r²SCAN predicts that HfZrCoAs (space group P21/m) has a V/N of 17.4 A^3/atom.
HSE predicts that Rb2CdSiTe4 (space group I-42m) has a theoretical minimum direct band gap of 2.02 eV and a theoretical SOC-corrected band gap of 1.60 eV.
r2SCANh predicts that CuGeAsS (space group R3m) has a theoretical band gap of 0.30 eV.
r2SCAN+rVV10 gives Ga8BiSb7 (space group F-43m) a density ρ of 5.84 g/cc, a signed distance to the hull of all other phases (positive above) of 4 meV/atom and a cohesive energy (E_coh) of 3.08 eV atom⁻¹.
r²SCAN gives Ba6Mg11F34 (space group P-1) a compression modulus of 67 GPa.
the study of a defect (r2SCAN, against HSE06's band edges, with one trapped carrier's self-interaction removed) gives a Mg_{i} center in Bi12SnO20 (space group I23) a ΔEf of the defect at midgap under optimal growth conditions for its formation of 1.35 eV and an interstitial E_f at EF = Eg/2 (elemental chemical potential) of -2.46 eV.
r²SCAN predicts that InGaTe (space group I41md) has a magnetic moment per atom of 0.00 μB per atom.
HSE gives Ca23AgHf4O32 (space group P2/m) a theoretical band gap of 1.35 eV.
r2SCAN0 predicts that BaBiHf7O16 (space group P1) has a theoretical band gap of 2.74 eV.
r²SCAN predicts that the (101) surface of Hf4CN (space group I41md) has a γ_surf of 2.27 J/m^2.
DD-r2SCANH with spin-orbit coupling gives CuAlSeS (space group I212121) a theoretical band gap of 2.96 eV.
r2SCANh gives Sr2CrWO6 (space group C2/m) a ΔEf of -2.81 eV atom⁻¹.
r2SCAN+rVV10 predicts that CsIr2In9 (space group P6/mmm) has a magnetic moment per atom of 0.00 μB per atom.
r²SCAN gives Na6UMo4O18 (space group P-1) a modulus of rigidity of 13 GPa and an elastic modulus (E) of 33 GPa.
r²SCAN predicts that the Ba6PtTi5O18 (11-20) surface (space group P3m1) has an E_vac − E_VBM of 5.57 eV.
GGA-PBEsol predicts that the Ba2Pd9Sb3 (11-1) surface (space group C2/c) has a work function of 3.31 eV.
HSE predicts that ordered MgSe0.75S0.25 (space group Pmm2) has a theoretical band gap of 3.68 eV.
r²SCAN predicts that BaAg4Ga2 (space group I4/mmm) has a ΔEf of -0.12 eV atom⁻¹.
RPBE predicts that the CaMg8Ni4 (110) surface (space group I4/mmm) has a H adsorption energy (RPBE) of -0.67 eV, a ΔE_ads(CO) at the RPBE level of -2.335 eV and a RPBE adsorption energy of H relative to that of CO of 1.67 eV.
r²SCAN predicts that BaAg2SiS4 (space group I222) has a density ρ of 4.56 g/cc, a signed distance to the hull of all other phases (positive above) of -26 meV/atom and a cohesive energy (E_coh) of 4.10 eV atom⁻¹.
r²SCAN gives the (10-12) surface of NaCu2S2 (space group P-3m1) a work function of 5.18 eV.
r2SCAN+rVV10 predicts that the (10-2) surface of Bi3TeS6 (space group P21/m) has a work function of 4.83 eV.
r²SCAN gives the (111) surface of TaGe (space group Cmcm) a work function of 4.38 eV.
DD-RSH-CAM gives Sc3BO6 (space group Pnma) a theoretical DD-RSH-CAM minimum direct gap minus fundamental gap of 0.22 eV.
r²SCAN predicts that wurtz-stannite Ag2CdSiS4 has a V/N of 22.2 A^3/atom.
r2SCAN, against HSE06's band edges gives a Sn_{Te} center in V2Te2O9 (space group Fdd2) an EA − EV of 2.59 eV and a distance of the deepest charge transition level from the closer band edge of 1.01 eV.
r²SCAN gives Zr3N (space group P6322) a V/N of 18.3 A^3/atom.
r2SCAN+rVV10 predicts that NiIn8As7S32 (space group C2) (remark: the magnetic order is undecided) has a magnetic moment per atom of 0.02 μB per atom.
HSE gives BaZr2O5 (space group Pnma) a ΔEf of -3.42 eV atom⁻¹.
HSE06+D3 gives Ag2HgSnTe2Se2 (space group P1) a ΔEf of -0.21 eV atom⁻¹.
r²SCAN predicts that the YInS3 (100) surface (space group Pnma) has a γ_surf of 0.21 J/m^2.
r²SCAN gives Ta5NbC6 (space group C2/m) a modulus of rigidity of 229 GPa and an elastic modulus (E) of 559 GPa.